r2SCAN + one-dimensional multiphonon theory with HSE06 coupling gives the P_Si–Hᵢ center in 4H-silicon carbide (quasi-cubic (k) Si site, total magnetic moment 0 μB for q = +2 and 1 μB for q = +1, metastable configuration for q = +1) (remark: one charge is never the lowest (negative U); it has rearranged away from the named sites; the pair isn't bound at some charges; one vibration describes it poorly; from an extrapolated curve; near or past the s-wave limit, so it only shows fast capture; such values missed their lab check badly, and real capture can be far faster) a direct multiphonon capture cross-section at 300 K (electron capture at charge +2) of 1.3e-12 cm².
r2SCAN + one-dimensional multiphonon theory with HSE06 coupling gives Rh_Si in beta-silicon nitride (total magnetic moment 2 μB for q = -1 and 3 μB for q = -2) (remark: from an extrapolated curve; other routes probably dominate; such values missed their lab check badly, and real capture can be far faster) a direct multiphonon capture cross-section at 300 K (hole capture at charge -2) of 5.7e-23 cm².
HISS + one-dimensional multiphonon theory with HSE06 coupling predicts that Au on Hf's site in monoclinic HfO2 (P21/c) (net spin 1 μB at charge -2 and 0 μB at charge -3) (remark: it has rearranged away from the named sites; the carrier changes its orbital on the way; one vibration describes it poorly; such values missed their lab check badly, and real capture can be far faster) has a direct multiphonon capture cross-section at 300 K (electron capture at charge -2) of 5.9e-22 cm².
HSE06 + one-dimensional multiphonon theory gives Hg on Ga's site in wurtzite GaN (P63mc) (net spin 1 μB at charge 0 and 0 μB at charge -1) (remark: from an extrapolated curve; near or past the s-wave limit, so it only shows fast capture; such values missed their lab check badly, and real capture can be far faster) a direct multiphonon capture cross-section at 300 K (hole capture at charge -1) of 8.9e-14 cm², a direct multiphonon capture cross-section at 150 K (hole capture at charge -1) of 1.3e-13 cm², a direct multiphonon capture cross-section at 450 K (hole capture at charge -1) of 8.3e-14 cm², a direct multiphonon capture coefficient at 300 K (hole capture at charge -1) of 8.9e-07 cm³/s and an activation energy of the capture cross-section near 300 K (hole capture at charge -1) of -0.01 eV.
HISS + one-dimensional multiphonon theory with HSE06 coupling predicts that the Sn_Si–Hᵢ center in silicon (Si) (total magnetic moment 1 μB for q = 0 and 0 μB for q = -1) (remark: one charge is never the lowest (negative U); from an extrapolated curve; other routes probably dominate; such values missed their lab check badly, and real capture can be far faster) has a direct multiphonon capture cross-section at 300 K (electron capture at charge 0) of 3e-20 cm².